Calculated properties

compound & space group & case & method & remark & result & lab value \\
\hline
monoclinic Mg$_6$InGa$_5$ & C2/m, no. 12 & - & r2SCAN meta-GGA & - & a 9.246 angstrom; b 12.88 angstrom; lattice parameter c 4.322 angstrom & - \\
Cu3Au-type MnPt$_3$ & - & Ni$_{\mathrm{Pt}}$, 1 in every 24 substituted & DFT (PBEsol) & - & a 3.860 angstrom; average bond length at the dopant site (12 nearest neighbors) 2.694 angstrom; volumetric strain based on volume per atom -0.923 % & - \\
MgTi2C & P63/mmc & neutral Mg vacancy, 32-atom cell, from the pure elements & TM & doubtful: it includes the strain energy of another functional's geometry & E$_{form}$ 2.03 eV & - \\
tetragonal Ti$_2$MoPd & P4/mmm, no. 123 & vanadium-on-molybdenum substitution, 1 in every 8 substituted & HSE06 hybrid DFT & - & DOS within ~0.4 eV of E$_F$ 0.534 states/eV per atom & - \\
Fe2Ni5 & C2/c & (001) surface, 12.7 Å film & r2SCAN meta-GGA & - & electron work function 4.33 eV & - \\
tetragonal Sr$_4$CaS$_5$ & I4/mmm, no. 139 & H$_{\mathrm{i}}^{0}$, 30-atom supercell, referenced to the pure elements & optPBE-vdW & doubtful: it includes the strain energy of another functional's geometry & E$_{form}$ 1.96 eV & - \\
tetragonal MnNi$_2$Al$_3$ & P4/mmm, no. 123 & - & DFT (PBEsol) & - & lowest optical phonon frequency at Γ (imaginary shown as negative) 144.8 1/cm & - \\
ZrV9Mo2Si4 & P1 & close pair & r2SCAN meta-GGA & - & shortest Zr–Zr distance 2.972 angstrom & - \\
tetragonal Ca$_2$PdIn & P4/mmm, no. 123 & - & r2SCAN meta-GGA & - & mean atomic volume 24.8 Å³ per atom & - \\
tetragonal FeIr$_2$Pt & I-4m2, no. 119 & - & HISS & - & DOS within ~0.2 eV of E$_F$ 0.315 states/eV per atom; electron spin polarization in an energy window around E$_F$ 0.14 %; maximum local spin moment 3.665 μB & - \\
orthorhombic Cu$_2$SiS$_3$ & Cmc2$_1$, no. 36 & Zn$_{\mathrm{Cu}}$, 1 in every 12 substituted & CAM-B3LYP & - & calculated energy of the lowest unoccupied state relative to the highest occupied state 3.597 eV; net spin magnetisation per cell 1 μB; maximum local spin moment 0.207 μB & - \\
Sr2Pt3InGe4 & P-4m2 & - & AM05 & - & DOS within ~0.4 eV of E$_F$ 0.414 states/eV per atom & - \\
monoclinic Pd$_6$SnBi$_2$ & Cm, no. 8 & Sb$_{\mathrm{Sn}}$, 1 in every 4 substituted & DFT (PBEsol) & - & DOS within ~0.4 eV of E$_F$ 0.400 states/eV per atom & - \\
tetragonal BaY$_2$O$_2$ & I4/mmm, no. 139 & (101)-oriented surface, 7.7 Å thick & DFT-LDA & - & specific surface energy 0.94 J m-2 & - \\
tetragonal Ti$_2$RuNi$_2$Al$_5$ & P4/mmm, no. 123 & Si$_{\mathrm{Al}}$ (13-fold site), 1 in every 20 substituted & DFT (PBEsol) & - & DOS within ~0.4 eV of E$_F$ 0.606 states/eV per atom & - \\
monoclinic Ag$_3$AuSn & Cm, no. 8 & - & PET-OMat-S (machine-learned potential) & - & θ$_D$^el 153.3 K & - \\
orthorhombic ScOBr & Pmmn, no. 59 & nanosheet, 1-layer & r²SCAN+D3(BJ)-ATM & - & cleaving energy 0.19 J m-2 & - \\
monoclinic CdHgZn$_6$TeSe$_7$ & Cm, no. 8 & - & MACE-MPA-0 (machine-learned potential) & - & bulk modulus B 50 GPa & - \\
monoclinic In$_2$Ga$_2$PAs$_3$ & C2, no. 5 & Te$_{\mathrm{As}}$ (site 1 of 2), 1 in every 12 substituted & DFT (PBEsol) & - & calculated energy of the lowest unoccupied state relative to the highest occupied state 0.000 eV & - \\
triclinic CsGaCl$_3$ & P-1, no. 2 & - & HISS+SOC & - & calculated lowest direct band-gap energy E$_{dir}$ 5.550 eV & - \\
high-pressure orthorhombic FeP$_4$ & - & - & DFT-LDA & - & calculated band gap 0.76 eV & FeP4 (monoclinic, P21/c): band gap = 0.32 eV (300 K, thermal gap, twice the resistivity activation energy, resistivity vs temperature) \\
Sc4Ge2Sb & I-42d & Ga substituting for Sb, 1 in 4 & PET-OMat-S (machine-learned potential) & - & ΔE$_{sub}$ 0.83 eV & - \\
CaRh2Si2 & I4/mmm & Ge substituting for Si, 1 in 10 & DFT (PBEsol) & - & DOS within ~0.4 eV of E$_F$ 0.353 states/eV per atom & - \\
hexagonal Rb$_3$OI & P6$_3$/mmc, no. 194 & (11-20)-oriented surface, 15.4 Å thick & DFT (PBEsol) & - & specific surface energy 0.12 J m-2 & - \\